Relaxed structures from a DFT study of the reaction S (adatom) + Si (top layer) → S (top layer) + Si (adatom) (incorporation of an adatom) on clean Si(001)-2×1, strained by +3.0% in its plane

They can include metastable forms and reference structures, such as a clean host or a free molecule. Learned potentials proposed many of the starting structures, and made any amorphous part.

A slab (H32SSi112), relaxed in r2SCAN+rVV10 with the first 64 atoms held:
145
Lattice="15.836 0 0 0 15.836 0 0 0 22.5" pbc="T T F"
H 1.98 0.826 6
H 5.939 0.826 6
H 9.898 0.826 6
H 13.857 0.826 6
H 1.98 3.134 6
H 5.939 3.134 6
H 9.898 3.134 6
H 13.857 3.134 6
H 1.98 4.785 6
H 5.939 4.785 6
H 9.898 4.785 6
H 13.857 4.785 6
H 1.98 7.093 6
H 5.939 7.093 6
H 9.898 7.093 6
H 13.857 7.093 6
H 1.98 8.743 6
H 5.939 8.743 6
H 9.898 8.743 6
H 13.857 8.743 6
H 1.98 11.052 6
H 5.939 11.052 6
H 9.898 11.052 6
H 13.857 11.052 6
H 1.98 12.703 6
H 5.939 12.703 6
H 9.898 12.703 6
H 13.857 12.703 6
H 1.98 15.011 6
H 5.939 15.011 6
H 9.898 15.011 6
H 13.857 15.011 6
Si 1.98 1.98 6.943
Si 5.939 1.98 6.943
Si 9.898 1.98 6.943
Si 13.857 1.98 6.943
Si 1.98 5.939 6.943
Si 5.939 5.939 6.943
Si 9.898 5.939 6.943
Si 13.857 5.939 6.943
Si 1.98 9.898 6.943
Si 5.939 9.898 6.943
Si 9.898 9.898 6.943
Si 13.857 9.898 6.943
Si 1.98 13.857 6.943
Si 5.939 13.857 6.943
Si 9.898 13.857 6.943
Si 13.857 13.857 6.943
Si 0 1.98 8.273
Si 3.959 1.98 8.273
Si 7.918 1.98 8.273
Si 11.877 1.98 8.273
Si 0 5.939 8.273
Si 3.959 5.939 8.273
Si 7.918 5.939 8.273
Si 11.877 5.939 8.273
Si 0 9.898 8.273
Si 3.959 9.898 8.273
Si 7.918 9.898 8.273
Si 11.877 9.898 8.273
Si 0 13.857 8.273
Si 3.959 13.857 8.273
Si 7.918 13.857 8.273
Si 11.877 13.857 8.273
Si 11.886 0 9.602
Si 3.99 3.966 9.614
Si 7.885 3.964 9.613
Si 11.919 3.955 9.6
Si 15.826 3.968 9.618
Si 3.968 7.923 9.597
Si 7.897 7.909 9.568
Si 11.905 7.916 9.577
Si 15.794 7.917 9.603
Si 4.006 11.875 9.591
Si 7.919 11.888 9.58
Si 11.919 11.881 9.592
Si 15.814 11.878 9.602
Si 3.97 15.826 9.614
Si 7.866 15.831 9.601
Si 15.806 15.826 9.621
Si 9.866 0 10.841
Si 9.908 3.929 10.837
Si 9.897 7.916 10.801
Si 2 11.854 10.829
Si 9.918 11.908 10.835
Si 2 4.004 10.885
Si 1.959 7.931 10.86
Si 1.975 15.794 10.9
Si 13.831 -0.002 11.019
Si 13.866 3.954 11.029
Si 5.952 7.901 10.953
Si 13.823 7.911 11.005
Si 5.986 11.906 10.975
Si 13.859 11.878 11.016
Si 5.914 15.823 11.031
Si 5.938 3.98 11.052
Si 9.915 9.899 12.045
Si 1.969 1.997 12.134
Si 9.88 1.966 12.136
Si 9.916 5.936 12.051
Si 1.919 9.907 12.127
Si 9.881 13.87 12.134
Si 1.97 5.98 12.197
Si 6.001 9.892 12.246
Si 1.997 13.778 12.172
Si 5.958 1.974 12.402
Si 13.836 1.966 12.405
Si 13.835 5.948 12.394
Si 5.91 5.998 12.428
Si 13.802 9.886 12.371
Si 5.953 13.836 12.426
Si 13.816 13.857 12.393
Si 3.936 9.886 13.386
Si 8.08 5.919 13.505
Si 8.074 9.932 13.487
Si 0.101 1.904 13.61
Si 8.029 1.863 13.65
Si 3.86 1.973 13.587
Si 11.746 2.049 13.625
Si 11.72 5.822 13.582
Si 0.069 6.087 13.626
Si 0.024 9.751 13.599
Si 11.709 10.016 13.581
Si 11.739 13.781 13.63
Si 0.067 13.903 13.611
Si 8.033 13.967 13.648
Si 3.83 6.144 13.734
Si 3.881 13.685 13.705
Si 10.846 -0.001 14.308
Si 8.946 3.908 14.292
Si 3.016 4.027 14.348
Si 10.993 7.918 14.268
Si 0.822 11.811 14.292
Si 8.949 11.927 14.292
Si 2.91 15.745 14.275
Si 0.765 3.994 14.428
S 8.776 7.923 14.617
Si 2.919 8.14 14.796
Si 3.136 11.679 14.798
Si 0.701 15.808 14.899
Si 11.163 3.947 14.979
Si 11.165 11.884 14.991
Si 8.622 15.833 15.034
Si 0.538 7.942 15.061
Si 4.29 9.824 15.752

A slab (H32SSi112), relaxed in r2SCAN+rVV10 with the first 64 atoms held:
145
Lattice="15.836 0 0 0 15.836 0 0 0 22.5" pbc="T T F"
H 1.98 0.826 6
H 5.939 0.826 6
H 9.898 0.826 6
H 13.857 0.826 6
H 1.98 3.134 6
H 5.939 3.134 6
H 9.898 3.134 6
H 13.857 3.134 6
H 1.98 4.785 6
H 5.939 4.785 6
H 9.898 4.785 6
H 13.857 4.785 6
H 1.98 7.093 6
H 5.939 7.093 6
H 9.898 7.093 6
H 13.857 7.093 6
H 1.98 8.743 6
H 5.939 8.743 6
H 9.898 8.743 6
H 13.857 8.743 6
H 1.98 11.052 6
H 5.939 11.052 6
H 9.898 11.052 6
H 13.857 11.052 6
H 1.98 12.703 6
H 5.939 12.703 6
H 9.898 12.703 6
H 13.857 12.703 6
H 1.98 15.011 6
H 5.939 15.011 6
H 9.898 15.011 6
H 13.857 15.011 6
Si 1.98 1.98 6.943
Si 5.939 1.98 6.943
Si 9.898 1.98 6.943
Si 13.857 1.98 6.943
Si 1.98 5.939 6.943
Si 5.939 5.939 6.943
Si 9.898 5.939 6.943
Si 13.857 5.939 6.943
Si 1.98 9.898 6.943
Si 5.939 9.898 6.943
Si 9.898 9.898 6.943
Si 13.857 9.898 6.943
Si 1.98 13.857 6.943
Si 5.939 13.857 6.943
Si 9.898 13.857 6.943
Si 13.857 13.857 6.943
Si 0 1.98 8.273
Si 3.959 1.98 8.273
Si 7.918 1.98 8.273
Si 11.877 1.98 8.273
Si 0 5.939 8.273
Si 3.959 5.939 8.273
Si 7.918 5.939 8.273
Si 11.877 5.939 8.273
Si 0 9.898 8.273
Si 3.959 9.898 8.273
Si 7.918 9.898 8.273
Si 11.877 9.898 8.273
Si 0 13.857 8.273
Si 3.959 13.857 8.273
Si 7.918 13.857 8.273
Si 11.877 13.857 8.273
Si 4.024 -0.001 9.595
Si 7.906 0 9.604
Si 11.926 0.002 9.604
Si 15.821 0.001 9.603
Si 3.995 3.951 9.591
Si 7.887 3.971 9.623
Si 11.879 3.964 9.609
Si 15.801 3.954 9.586
Si -0.001 7.917 9.593
Si 3.995 7.924 9.598
Si 7.887 7.915 9.596
Si 11.941 7.918 9.583
Si 3.952 11.867 9.62
Si 7.862 11.866 9.619
Si 11.859 11.882 9.595
Si 15.801 11.887 9.578
Si 9.921 0.003 10.844
Si 1.977 3.926 10.804
Si 9.929 7.91 10.786
Si 2.017 15.816 10.814
Si 9.886 4.019 10.902
Si 1.996 7.903 10.85
Si 1.927 11.818 10.875
Si 9.862 11.83 10.885
Si 13.835 11.968 10.935
Si 13.876 0.02 11.034
Si 13.843 3.941 10.987
Si 5.925 3.961 11.034
Si 5.933 7.916 11.02
Si 13.893 7.941 11.001
Si 5.899 11.861 11.043
Si 5.971 15.832 11.038
Si 1.993 1.953 12.1
Si 9.905 1.997 12.133
Si 2.007 5.891 12.07
Si 9.879 9.8 12.143
Si 1.981 13.836 12.099
Si 9.892 13.843 12.131
Si 9.923 6.042 12.19
Si 1.908 9.834 12.217
Si 13.867 10.016 12.257
Si 5.937 1.981 12.422
Si 13.866 1.994 12.425
Si 5.905 5.943 12.408
Si 13.922 5.922 12.356
Si 5.875 9.876 12.425
Si 5.926 13.847 12.422
Si 13.855 13.881 12.411
Si 0.184 5.777 13.522
Si 11.832 9.902 13.5
Si 3.836 1.873 13.626
Si 11.759 1.875 13.643
Si 0.139 2.082 13.621
Si 8.04 2.098 13.638
Si 11.854 5.959 13.636
Si 3.81 6.051 13.635
Si 8.009 6.073 13.595
Si 7.993 9.764 13.588
Si 8.028 13.737 13.639
Si 0.126 13.802 13.603
Si 3.825 13.945 13.622
Si 11.751 13.963 13.636
Si 3.782 9.736 13.695
Si 15.804 10.075 13.668
Si 1.018 0.022 14.324
Si 2.958 3.959 14.305
Si 2.957 11.856 14.316
Si 10.893 11.89 14.345
Si 10.904 3.938 14.375
Si 12.822 7.974 14.398
Si 8.928 15.833 14.352
Si 0.803 7.738 14.683
Si 8.675 4.09 14.815
S 8.043 7.921 14.813
Si 8.667 11.743 14.805
Si 0.737 11.937 14.932
Si 0.731 3.955 14.961
Si 3.243 15.829 14.99
Si 11.151 15.833 14.976
Si 3.193 7.874 15.126
Si 14.773 8.78 15.506

A slab (H32SSi112), relaxed in r2SCAN+rVV10 with the first 64 atoms held:
145
Lattice="15.836 0 0 0 15.836 0 0 0 22.5" pbc="T T F"
H 1.98 0.826 6
H 5.939 0.826 6
H 9.898 0.826 6
H 13.857 0.826 6
H 1.98 3.134 6
H 5.939 3.134 6
H 9.898 3.134 6
H 13.857 3.134 6
H 1.98 4.785 6
H 5.939 4.785 6
H 9.898 4.785 6
H 13.857 4.785 6
H 1.98 7.093 6
H 5.939 7.093 6
H 9.898 7.093 6
H 13.857 7.093 6
H 1.98 8.743 6
H 5.939 8.743 6
H 9.898 8.743 6
H 13.857 8.743 6
H 1.98 11.052 6
H 5.939 11.052 6
H 9.898 11.052 6
H 13.857 11.052 6
H 1.98 12.703 6
H 5.939 12.703 6
H 9.898 12.703 6
H 13.857 12.703 6
H 1.98 15.011 6
H 5.939 15.011 6
H 9.898 15.011 6
H 13.857 15.011 6
Si 1.98 1.98 6.943
Si 5.939 1.98 6.943
Si 9.898 1.98 6.943
Si 13.857 1.98 6.943
Si 1.98 5.939 6.943
Si 5.939 5.939 6.943
Si 9.898 5.939 6.943
Si 13.857 5.939 6.943
Si 1.98 9.898 6.943
Si 5.939 9.898 6.943
Si 9.898 9.898 6.943
Si 13.857 9.898 6.943
Si 1.98 13.857 6.943
Si 5.939 13.857 6.943
Si 9.898 13.857 6.943
Si 13.857 13.857 6.943
Si 0 1.98 8.273
Si 3.959 1.98 8.273
Si 7.918 1.98 8.273
Si 11.877 1.98 8.273
Si 0 5.939 8.273
Si 3.959 5.939 8.273
Si 7.918 5.939 8.273
Si 11.877 5.939 8.273
Si 0 9.898 8.273
Si 3.959 9.898 8.273
Si 7.918 9.898 8.273
Si 11.877 9.898 8.273
Si 0 13.857 8.273
Si 3.959 13.857 8.273
Si 7.918 13.857 8.273
Si 11.877 13.857 8.273
Si 4.019 -0.001 9.591
Si 7.907 0.001 9.604
Si 11.915 0.003 9.611
Si 15.816 0.001 9.604
Si 3.998 3.95 9.59
Si 7.896 3.972 9.625
Si 11.884 3.965 9.608
Si 15.805 3.955 9.584
Si 3.986 7.925 9.594
Si 7.882 7.915 9.594
Si 11.933 7.918 9.588
Si 15.829 7.917 9.593
Si 3.953 11.866 9.622
Si 7.87 11.865 9.62
Si 11.863 11.881 9.594
Si 15.803 11.885 9.577
Si 1.981 3.924 10.802
Si 1.991 7.903 10.85
Si 9.916 7.911 10.794
Si 2.014 15.817 10.811
Si 9.911 0.005 10.864
Si 9.898 4.025 10.907
Si 1.928 11.818 10.878
Si 9.87 11.827 10.887
Si 13.84 11.964 10.935
Si 13.87 0.019 11.036
Si 13.851 3.942 10.983
Si 5.931 3.962 11.032
Si 5.925 7.916 11.008
Si 13.889 7.939 11.005
Si 5.904 11.86 11.041
Si 5.966 15.833 11.026
Si 1.995 1.953 12.099
Si 9.917 2.007 12.143
Si 2.008 5.89 12.065
Si 9.887 9.805 12.147
Si 1.983 13.839 12.097
Si 9.903 13.835 12.138
Si 9.936 6.041 12.196
Si 1.899 9.834 12.22
Si 13.864 10.014 12.261
Si 5.93 1.977 12.412
Si 13.87 1.999 12.42
Si 5.897 5.949 12.4
Si 13.923 5.918 12.354
Si 5.866 9.869 12.418
Si 5.92 13.853 12.411
Si 13.857 13.875 12.408
Si 0.185 5.771 13.514
Si 11.831 9.916 13.509
Si 3.836 1.87 13.626
Si 11.766 1.934 13.635
Si 0.141 2.08 13.616
Si 8.029 2.061 13.623
Si 11.859 5.94 13.641
Si 3.806 6.051 13.635
Si 8 6.114 13.578
Si 7.982 9.728 13.573
Si 0.127 13.804 13.599
Si 8.019 13.775 13.624
Si 3.826 13.949 13.618
Si 11.755 13.902 13.628
Si 3.776 9.734 13.693
Si 15.798 10.074 13.677
Si 1.018 0.022 14.321
Si 8.949 -0.001 14.344
Si 2.959 3.956 14.302
Si 2.959 11.859 14.307
Si 12.801 7.971 14.395
Si 8.793 4.094 14.591
Si 8.77 11.743 14.602
Si 11.074 11.856 14.601
Si 11.099 3.961 14.659
Si 0.795 7.726 14.681
S 8.058 7.922 14.836
Si 0.744 11.942 14.925
Si 11.17 15.833 14.874
Si 0.733 3.952 14.955
Si 3.245 15.828 14.993
Si 3.186 7.872 15.125
Si 14.755 8.755 15.486

A slab (H32SSi112), relaxed in r2SCAN+rVV10 with the first 64 atoms held:
145
Lattice="15.836 0 0 0 15.836 0 0 0 22.5" pbc="T T F"
H 1.98 0.826 6
H 5.939 0.826 6
H 9.898 0.826 6
H 13.857 0.826 6
H 1.98 3.134 6
H 5.939 3.134 6
H 9.898 3.134 6
H 13.857 3.134 6
H 1.98 4.785 6
H 5.939 4.785 6
H 9.898 4.785 6
H 13.857 4.785 6
H 1.98 7.093 6
H 5.939 7.093 6
H 9.898 7.093 6
H 13.857 7.093 6
H 1.98 8.743 6
H 5.939 8.743 6
H 9.898 8.743 6
H 13.857 8.743 6
H 1.98 11.052 6
H 5.939 11.052 6
H 9.898 11.052 6
H 13.857 11.052 6
H 1.98 12.703 6
H 5.939 12.703 6
H 9.898 12.703 6
H 13.857 12.703 6
H 1.98 15.011 6
H 5.939 15.011 6
H 9.898 15.011 6
H 13.857 15.011 6
Si 1.98 1.98 6.943
Si 5.939 1.98 6.943
Si 9.898 1.98 6.943
Si 13.857 1.98 6.943
Si 1.98 5.939 6.943
Si 5.939 5.939 6.943
Si 9.898 5.939 6.943
Si 13.857 5.939 6.943
Si 1.98 9.898 6.943
Si 5.939 9.898 6.943
Si 9.898 9.898 6.943
Si 13.857 9.898 6.943
Si 1.98 13.857 6.943
Si 5.939 13.857 6.943
Si 9.898 13.857 6.943
Si 13.857 13.857 6.943
Si 0 1.98 8.273
Si 3.959 1.98 8.273
Si 7.918 1.98 8.273
Si 11.877 1.98 8.273
Si 0 5.939 8.273
Si 3.959 5.939 8.273
Si 7.918 5.939 8.273
Si 11.877 5.939 8.273
Si 0 9.898 8.273
Si 3.959 9.898 8.273
Si 7.918 9.898 8.273
Si 11.877 9.898 8.273
Si 0 13.857 8.273
Si 3.959 13.857 8.273
Si 7.918 13.857 8.273
Si 11.877 13.857 8.273
Si 7.876 0 9.614
Si 11.888 -0.001 9.606
Si 4.008 3.961 9.597
Si 7.9 3.963 9.606
Si 11.914 3.962 9.616
Si 15.807 3.963 9.61
Si 3.967 7.915 9.589
Si 7.877 7.916 9.598
Si 11.921 7.918 9.577
Si 15.794 7.914 9.583
Si 4.01 11.877 9.593
Si 7.893 11.879 9.593
Si 11.926 11.876 9.601
Si 15.817 11.878 9.605
Si 3.988 15.832 9.615
Si 15.785 15.834 9.594
Si 2.001 3.959 10.827
Si 1.952 7.919 10.823
Si 9.913 7.926 10.792
Si 2.009 11.877 10.825
Si 9.908 11.88 10.816
Si 1.953 15.833 10.824
Si 9.904 3.983 10.861
Si 9.88 15.833 10.862
Si 5.956 3.958 11.03
Si 5.904 7.909 11.002
Si 13.858 7.908 10.999
Si 5.955 11.875 11.021
Si 13.872 11.867 11.037
Si 13.836 15.832 11.021
Si 13.86 3.976 11.057
Si 5.935 15.826 11.063
Si 9.915 9.898 12.042
Si 1.972 1.977 12.106
Si 9.863 1.992 12.145
Si 1.971 5.94 12.108
Si 9.929 5.985 12.104
Si 1.975 9.896 12.106
Si 9.882 13.833 12.124
Si 1.982 13.855 12.11
Si 5.933 1.989 12.434
Si 13.873 1.973 12.406
Si 5.913 5.952 12.403
Si 13.834 5.977 12.44
Si 5.893 9.876 12.372
Si 13.858 9.86 12.383
Si 5.951 13.823 12.449
Si 13.868 13.855 12.414
Si 8.066 5.945 13.514
Si 11.732 9.838 13.526
Si 8.04 9.862 13.453
Si 0.129 1.871 13.628
Si 11.774 2.016 13.608
Si 3.821 2.073 13.619
Si 3.819 5.845 13.624
Si 0.119 6.049 13.621
Si 0.116 9.793 13.612
Si 3.821 9.998 13.625
Si 3.831 13.743 13.634
Si 11.752 13.819 13.61
Si 0.131 13.95 13.627
Si 8.024 2.015 13.659
Si 11.724 6.153 13.693
Si 8.082 13.812 13.656
Si 0.991 3.962 14.316
Si 10.851 4.073 14.303
Si 2.948 7.925 14.332
Si 1.001 11.868 14.323
Si 2.953 15.824 14.33
Si 10.816 0.003 14.353
S 8.555 7.949 14.633
Si 11.16 11.798 14.688
Si 8.623 4.035 14.804
Si 8.658 11.722 14.797
Si 8.6 15.832 14.823
Si 3.211 3.957 14.964
Si 0.725 7.924 14.979
Si 10.907 8.101 15.049
Si 3.227 11.87 15.003
Si 0.726 15.828 14.991
Si 10.054 10.696 16.406

A slab (H32SSi112), relaxed in r2SCAN+rVV10 with the first 64 atoms held:
145
Lattice="15.836 0 0 0 15.836 0 0 0 22.5" pbc="T T F"
H 1.98 0.826 6
H 5.939 0.826 6
H 9.898 0.826 6
H 13.857 0.826 6
H 1.98 3.134 6
H 5.939 3.134 6
H 9.898 3.134 6
H 13.857 3.134 6
H 1.98 4.785 6
H 5.939 4.785 6
H 9.898 4.785 6
H 13.857 4.785 6
H 1.98 7.093 6
H 5.939 7.093 6
H 9.898 7.093 6
H 13.857 7.093 6
H 1.98 8.743 6
H 5.939 8.743 6
H 9.898 8.743 6
H 13.857 8.743 6
H 1.98 11.052 6
H 5.939 11.052 6
H 9.898 11.052 6
H 13.857 11.052 6
H 1.98 12.703 6
H 5.939 12.703 6
H 9.898 12.703 6
H 13.857 12.703 6
H 1.98 15.011 6
H 5.939 15.011 6
H 9.898 15.011 6
H 13.857 15.011 6
Si 1.98 1.98 6.943
Si 5.939 1.98 6.943
Si 9.898 1.98 6.943
Si 13.857 1.98 6.943
Si 1.98 5.939 6.943
Si 5.939 5.939 6.943
Si 9.898 5.939 6.943
Si 13.857 5.939 6.943
Si 1.98 9.898 6.943
Si 5.939 9.898 6.943
Si 9.898 9.898 6.943
Si 13.857 9.898 6.943
Si 1.98 13.857 6.943
Si 5.939 13.857 6.943
Si 9.898 13.857 6.943
Si 13.857 13.857 6.943
Si 0 1.98 8.273
Si 3.959 1.98 8.273
Si 7.918 1.98 8.273
Si 11.877 1.98 8.273
Si 0 5.939 8.273
Si 3.959 5.939 8.273
Si 7.918 5.939 8.273
Si 11.877 5.939 8.273
Si 0 9.898 8.273
Si 3.959 9.898 8.273
Si 7.918 9.898 8.273
Si 11.877 9.898 8.273
Si 0 13.857 8.273
Si 3.959 13.857 8.273
Si 7.918 13.857 8.273
Si 11.877 13.857 8.273
Si 3.988 0.004 9.615
Si 7.878 0.001 9.615
Si 11.888 0 9.606
Si 15.786 0.002 9.594
Si 4.009 3.959 9.592
Si 7.893 3.957 9.593
Si 11.925 3.959 9.6
Si 15.816 3.958 9.604
Si 3.967 7.921 9.59
Si 7.876 7.921 9.598
Si 11.921 7.918 9.577
Si 15.794 7.922 9.583
Si 4.009 11.875 9.597
Si 7.9 11.873 9.606
Si 11.913 11.874 9.616
Si 15.809 11.872 9.611
Si 1.954 0.005 10.824
Si 2.008 3.96 10.824
Si 9.907 3.957 10.816
Si 1.951 7.919 10.823
Si 9.913 7.911 10.792
Si 2.002 11.877 10.826
Si 9.881 0.003 10.866
Si 9.904 11.852 10.861
Si 13.835 0.003 11.02
Si 5.954 3.961 11.021
Si 13.872 3.968 11.036
Si 5.904 7.927 11.003
Si 13.858 7.927 10.998
Si 5.956 11.878 11.031
Si 5.936 0.011 11.065
Si 13.859 11.858 11.057
Si 9.914 5.939 12.041
Si 1.982 1.983 12.109
Si 9.883 2.004 12.126
Si 1.974 5.941 12.106
Si 1.97 9.897 12.108
Si 9.931 9.85 12.105
Si 9.865 13.843 12.145
Si 1.973 13.86 12.105
Si 5.95 2.014 12.45
Si 13.868 1.979 12.413
Si 5.893 5.96 12.373
Si 13.858 5.975 12.382
Si 5.914 9.884 12.404
Si 13.833 9.857 12.439
Si 5.932 13.845 12.434
Si 13.872 13.861 12.404
Si 8.039 5.976 13.452
Si 11.732 5.998 13.524
Si 8.067 9.89 13.513
Si 0.131 1.884 13.626
Si 11.753 2.018 13.61
Si 3.83 2.092 13.634
Si 3.82 5.839 13.625
Si 0.116 6.043 13.611
Si 0.117 9.785 13.623
Si 3.82 9.988 13.623
Si 3.821 13.763 13.619
Si 11.774 13.817 13.607
Si 0.129 13.962 13.625
Si 8.081 2.03 13.655
Si 11.726 9.68 13.695
Si 8.024 13.814 13.658
Si 2.951 0.012 14.328
Si 1 3.968 14.32
Si 2.945 7.91 14.333
Si 10.853 11.759 14.305
Si 0.985 11.871 14.318
Si 10.825 15.831 14.354
S 8.554 7.888 14.633
Si 11.159 4.038 14.684
Si 8.608 0.003 14.799
Si 8.661 4.119 14.799
Si 8.625 11.798 14.805
Si 0.725 0.005 14.99
Si 3.226 3.967 15
Si 10.907 7.735 15.046
Si 0.721 7.909 14.985
Si 3.207 11.878 14.956
Si 10.063 5.145 16.405

A slab (H32SSi112), relaxed in r2SCAN+rVV10 with the first 64 atoms held:
145
Lattice="15.836 0 0 0 15.836 0 0 0 22.5" pbc="T T F"
H 1.98 0.826 6
H 5.939 0.826 6
H 9.898 0.826 6
H 13.857 0.826 6
H 1.98 3.134 6
H 5.939 3.134 6
H 9.898 3.134 6
H 13.857 3.134 6
H 1.98 4.785 6
H 5.939 4.785 6
H 9.898 4.785 6
H 13.857 4.785 6
H 1.98 7.093 6
H 5.939 7.093 6
H 9.898 7.093 6
H 13.857 7.093 6
H 1.98 8.743 6
H 5.939 8.743 6
H 9.898 8.743 6
H 13.857 8.743 6
H 1.98 11.052 6
H 5.939 11.052 6
H 9.898 11.052 6
H 13.857 11.052 6
H 1.98 12.703 6
H 5.939 12.703 6
H 9.898 12.703 6
H 13.857 12.703 6
H 1.98 15.011 6
H 5.939 15.011 6
H 9.898 15.011 6
H 13.857 15.011 6
Si 1.98 1.98 6.943
Si 5.939 1.98 6.943
Si 9.898 1.98 6.943
Si 13.857 1.98 6.943
Si 1.98 5.939 6.943
Si 5.939 5.939 6.943
Si 9.898 5.939 6.943
Si 13.857 5.939 6.943
Si 1.98 9.898 6.943
Si 5.939 9.898 6.943
Si 9.898 9.898 6.943
Si 13.857 9.898 6.943
Si 1.98 13.857 6.943
Si 5.939 13.857 6.943
Si 9.898 13.857 6.943
Si 13.857 13.857 6.943
Si 0 1.98 8.273
Si 3.959 1.98 8.273
Si 7.918 1.98 8.273
Si 11.877 1.98 8.273
Si 0 5.939 8.273
Si 3.959 5.939 8.273
Si 7.918 5.939 8.273
Si 11.877 5.939 8.273
Si 0 9.898 8.273
Si 3.959 9.898 8.273
Si 7.918 9.898 8.273
Si 11.877 9.898 8.273
Si 0 13.857 8.273
Si 3.959 13.857 8.273
Si 7.918 13.857 8.273
Si 11.877 13.857 8.273
Si 7.879 0.003 9.618
Si 11.882 0.004 9.61
Si 15.785 -0.001 9.586
Si 4.015 3.962 9.595
Si 7.901 3.96 9.6
Si 11.926 3.961 9.604
Si 15.815 3.961 9.606
Si 3.974 7.916 9.599
Si 7.871 7.921 9.592
Si 11.924 7.918 9.573
Si 15.789 7.916 9.59
Si 4.011 11.874 9.595
Si 7.898 11.874 9.603
Si 11.911 11.874 9.612
Si 15.81 11.875 9.608
Si 3.98 15.833 9.603
Si 1.95 -0.001 10.818
Si 2.01 3.959 10.821
Si 9.915 3.972 10.832
Si 1.951 7.915 10.823
Si 9.909 7.918 10.77
Si 2.005 11.875 10.822
Si 9.88 0.028 10.885
Si 9.901 11.861 10.855
Si 5.961 3.957 11.029
Si 13.872 3.966 11.041
Si 5.917 7.914 11.024
Si 13.848 7.912 11.015
Si 5.956 11.871 11.03
Si 13.861 11.865 11.046
Si 5.918 15.827 11.039
Si 13.841 15.834 11.006
Si 9.939 5.971 12.042
Si 1.977 1.978 12.101
Si 1.977 5.937 12.11
Si 1.975 9.895 12.106
Si 9.924 9.856 12.08
Si 1.972 13.856 12.103
Si 9.857 13.853 12.142
Si 9.87 2.03 12.161
Si 5.921 1.978 12.41
Si 13.878 1.964 12.393
Si 5.934 5.945 12.416
Si 13.831 5.955 12.423
Si 5.923 9.88 12.412
Si 13.842 9.867 12.419
Si 5.929 13.839 12.424
Si 13.866 13.866 12.399
Si 8.117 5.994 13.501
Si 8.08 9.891 13.52
Si 0.13 1.875 13.617
Si 8.003 1.997 13.626
Si 3.823 2.079 13.619
Si 11.793 2.06 13.614
Si 3.829 5.836 13.633
Si 0.114 6.037 13.618
Si 11.691 6.06 13.598
Si 11.736 9.727 13.636
Si 0.118 9.787 13.618
Si 3.823 9.99 13.627
Si 3.822 13.755 13.618
Si 8.02 13.835 13.646
Si 11.767 13.859 13.606
Si 0.124 13.959 13.621
Si 2.946 -0.001 14.329
Si 10.793 0.048 14.321
Si 0.998 3.958 14.326
Si 2.945 7.912 14.338
Si 10.845 11.796 14.269
Si 0.991 11.872 14.322
Si 11.15 4.043 14.74
S 8.599 7.906 14.67
Si 8.578 0.007 14.834
Si 8.609 4.02 14.777
Si 8.627 11.815 14.795
Si 0.72 0 14.984
Si 3.224 3.953 14.984
Si 0.719 7.912 14.978
Si 3.214 11.876 14.971
Si 11.033 7.882 15.078
Si 9.925 3.136 16.462
